{"compound": "(001)-oriented Y6Ir5 surface", "space_group": "C2/m, #12", "method": "r2SCAN+rVV10", "WF [eV]": 3.58}
{"compound": "CaV2O6", "space_group": "Pbcn", "method": "r2SCAN", "lattice thermal conductivity along the a axis at 300 K from the Boltzmann transport equation with r2SCAN [W/m·K]": 3.31, "b-axis κl at T = 300 K obtained by solving the BTE with the r²SCAN functional [W/m·K]": 2.34, "phonon thermal conductivity along the c axis at 300 K from r2SCAN Boltzmann transport calculations [W/m·K]": 5.27, "phonon MFP at 50% of cumulative κL at 300 K from the Boltzmann transport equation with r2SCAN [nm]": 12.2, "average LTC at 300 K excluding isotope scattering, from r2SCAN Boltzmann transport calculations [W/m·K]": 3.67, "4ph scattering rate Γ_4ph normalised by the total rate for heat-carrying modes at 300 K (BTE with r2SCAN force constants) [%]": 7.0}
{"compound": "Al9CrO12(BO3)2", "space_group": "P1, #1", "method": "r2SCAN+U", "compression modulus [GPa]": 173}
{"compound": "ZrSnO4", "space_group": "Cmmm, #65", "method": "r2SCAN", "V/N [A^3/atom]": 12.5}
{"compound": "MgPd5Te", "space_group": "P4/mmm", "system": "(112) surface", "method": "PBEsol", "surface energy σ [J/m²]": 1.25}
{"compound": "CIPS (CuInP2S6)", "space_group": "Cc", "system": "(023) surface", "method": "r2SCAN", "remark": "may be polar", "surface energy σ [J/m²]": 0.29}
{"compound": "HgZnSn2Sb4", "space_group": "I-4, #82", "method": "Meep, on r2SCAN+rVV10", "extinction ratio of the wire grid at 193 nm [dB]": 9.8, "wire grid polarizer transmission (193 nm) [%]": 27}
{"compound": "BaMg4Ag", "space_group": "Pmma, #51", "method": "r2SCAN, for the best-conducting or the mean polarisation", "energy of the lowest-lying plasmon mode for the most conducting or the mean polarization [eV]": 8.93}
{"compound": "(100)-oriented RbNbS3 surface", "space_group": "Cmc2_1, #36", "method": "r2SCAN", "surface energy σ [J/m²]": 0.14}
{"compound": "B2 YAu", "space_group": "Pm-3m, #221", "method": "r2SCAN+rVV10", "plasma frequency for light polarized along a [eV]": 5.64, "plasma frequency ωp along b [eV]": 5.64, "ωp,c [eV]": 5.64, "largest principal plasma frequency [eV]": 5.64}
{"compound": "Ba5B3O9Cl", "space_group": "C222_1, #20", "system": "temperature: 300", "method": "Boltzmann equation in PET-MAD, on a structure that the potential relaxed and DFT didn't", "average lattice thermal conductivity at 300 K from the Boltzmann transport equation with a machine-learned potential [W/m·K]": 1.04, "phonon thermal conductivity in the direction of highest conductivity at 300 K from Boltzmann transport calculations with an ML potential [W/m·K]": 1.13, "lattice contribution to the thermal conductivity at 300 K, minimized over direction (Boltzmann equation, ML interatomic potential) [W/m·K]": 0.97, "ratio of maximum to minimum directional lattice thermal conductivity at 300 K from the Boltzmann transport equation with a machine learning interatomic potential": 1.17, "isotropic average of κl at 300 K in the absence of isotopic disorder (MLFF-based Boltzmann transport calculation) [W/m·K]": 1.04, "MLIP-BTE average phonon linewidth normalized by frequency at 300 K [%]": 3.95}
{"compound": "(301)-oriented Zr2Be2Tl surface", "space_group": "P4/mbm, #127", "method": "r2SCAN", "WF [eV]": 3.82}
{"compound": "CuPt-ordered Ga0.5Al0.5As", "method": "HSE06", "calculated direct gap Eg^dir [eV]": 1.69, "calculated density [g/cm^3]": 4.46, "decomposition energy ΔEd (compound minus competing phases) [meV atom⁻¹]": 3}
{"compound": "Cu3InO6", "space_group": "Cmmm, #65", "method": "r2SCAN", "compression modulus [GPa]": 190}
{"compound": "Ta3Te4", "space_group": "P63/m", "method": "r2SCAN+rVV10", "enthalpy of formation [eV/atom]": -0.35}
{"compound": "Zr5TaC6", "space_group": "C2/m", "method": "anisotropic Eliashberg theory in r2SCAN", "Tc within anisotropic Migdal-Eliashberg theory at the r2SCAN level [K]": 0.1}